{"formula": "AuCu3-type YIn3(111) surface", "sg": "Pm-3m", "case": "10.7 Å thick film", "xc": "GGA-PBE", "mean nearest-neighbor separation [Å]": 3.222, "film thickness t from the outermost nuclear positions [Å]": 8.442, "shortest nearest-neighbor distance [Å]": 3.189}
{"formula": "beta-Ge3N4", "sg": "P63/m", "xc": "vdW-DF-cx", "computed max. energy gap near E_F [eV]": 2.164, "computed gap between the highest occupied and lowest unoccupied levels [eV]": 2.164}
{"formula": "intermetallic NbRh", "sg": "P4/mmm", "case": "Nb-site Zr, 1 of 16 replaced", "xc": "LDA", "remark": "doubtful: it includes the strain energy of another functional's geometry", "substitution energy [eV]": -0.48}
{"formula": "intermetallic In3Ga2", "sg": "I4/mmm", "case": "In-site Mg (12-fold site), 1 of 15 replaced", "xc": "GGA-PBE", "remark": "doubtful", "substitution energy [eV]": -0.11}
{"formula": "CoCuSi2", "sg": "Pmn21", "case": "(100) surface, 6.8 Å film", "xc": "GGA-PBEsol", "mean nearest-neighbor separation [Å]": 2.250, "film thickness t from the outermost nuclear positions [Å]": 5.101, "shortest nearest-neighbor distance [Å]": 2.207}
{"formula": "InB3N2P2", "sg": "P21/m", "xc": "optB88-vdW", "computed band gap E_g [eV]": 0.00}
{"formula": "titanium vanadium telluride TiVTe4", "case": "Te-site Bi (next to 1 Ti and 2 V) in a sheet, 1 of 24 replaced", "xc": "GGA-PBEsol", "WF [eV]": 4.72}
{"formula": "Al6P2As3Sb(010) surface", "sg": "Cm", "case": "12.1 Å thick film", "xc": "GGA-PBEsol", "computed direct gap E_g,dir [eV]": 1.464}
{"formula": "strontium calcium titanium oxide SrCaTi2O6", "sg": "I-42m", "case": "Sr-site Ba, 1 of 4 replaced", "xc": "r2SCAN+D3(BJ)", "substitution energy [eV]": 0.60}
{"formula": "Bi2OSe2(100) surface", "sg": "P4/nmm", "case": "4.0 Å thick film", "xc": "HSE06@PBE", "computed band gap E_g [eV]": 1.87}
{"formula": "magnesium zinc fluoride MgZnF4", "sg": "Cmmm", "xc": "SevenNet-0 (machine-learned potential)", "enthalpy of formation [eV atom⁻¹]": -2.89}
{"formula": "anatase HfO2", "sg": "I41/amd", "case": "neutral Hf interstitial, 30-atom cell", "xc": "HSE06@PBE", "computed max. energy gap near E_F [eV]": 4.489, "computed gap between the highest occupied and lowest unoccupied levels [eV]": 1.475, "experiment": "undoped HfO2 (monoclinic, P21/c): band gap = 5.7 eV"}